Computed values

According to AM05, LaPdPtGe2 (I-4m2, no. 119) has an E_form of -0.9 eV per atom.
According to PET-MAD-S 1.6 (machine-learned potential), In6N3PAs2 (P3m1, no. 156) (ordered, space group P3m1, 17% unlike pairs) has an E_form of 0.0 eV per atom.
According to r2SCAN+D3(BJ)-ATM, Sr2Ir (Fm-3m, no. 225) has an E_form of -0.1 eV per atom.
According to SevenNet-0 (machine-learned potential), Cs4PtO4 (C2/m, no. 12) has an E_form of -1.1 eV per atom.